| formula | space group | theory | net magnetization [μ_B/atom] |
|---|---|---|---|
| MnFe4Co2 | R-3m | r²SCAN | 2.49 |
| CsCoFeO4 | I-4 | r²SCAN | 1.43 |
| Cs3Li3SbAs | R3m | r²SCAN | 0.00 |
| TiTaVB6 | P6mm | PBE | 0.00 |
| K2MoRe2As3 | Amm2 | PBE | 0.00 |
| Mn4AsBr5 | C2/m | HSE06+D3 | 0.00 |
| CsTaB2O6 | Cc | r2SCAN+rVV10 | 0.00 |
| HgCdO2 | R-3m | r²SCAN | 0.00 |
| YbGa | Pm-3m | r²SCAN | 0.00 |
| SrCu2S2 | C2/m | r²SCAN | 0.00 |
| Ca2PbSnTe4 | P4/mmm | r²SCAN | 0.00 |
| NaMoReO6 | P4/nmm | PBE | 0.00 |